First-principles data

DFT-PBEsol gives the Mo$_{Ti}$ defect (next to 2 C and 1 N) in Ti$_{4}$CN (No. 65) (substitution level 1/16) a substitution energy of 0.56 eV. DFT (LDA) predicts that the Ga$_{Si}$ defect (site 1 of 2) in Ge$_{3}$Si$_{3}$N$_{8}$ (No. 5) (substitution level 1/6) (remark: doubtful: it includes the strain energy of another functional's geometry) has a substitution energy of 2.93 eV. DFT-PBEsol predicts that Mn substituting for Co in V3Co (Pm-3n) (1 in 8) has a substitution energy of 0.08 eV. DFT-PBEsol predicts that the Ta$_{Nb}$ defect in D022 niobium trialuminide (No. 139) (substitution level 1/9) has a substitution energy of 0.42 eV. DFT-PBEsol gives the Ga$_{Al}$ defect in Cr$_{2}$AlB$_{2}$ MAB phase (ε$_{biaxial}$ = +1%, strain plane (100) in the ordered-cell basis, doping level 1/5) a substitution energy of 0.67 eV. PET-MAD-S 1.6 (machine-learned potential) gives P substituting for S in 1T-TiS2 (P-3m1) (under +1.5% of biaxial strain in the (0001) plane, 1 in 18) (remark: doubtful: it includes the strain energy of another functional's geometry) a substitution energy of 2.34 eV. DFT-PBEsol gives the Fe$_{Re}$ defect in hexagonal close-packed rhenium (substitution level 1/36) a substitution energy of 0.12 eV. DFT-PBEsol gives the Br$_{Se}$ defect (site 1 of 2) in orthorhombic lithium gallium diselenide (substitution level 1/16) a substitution energy of 0.76 eV.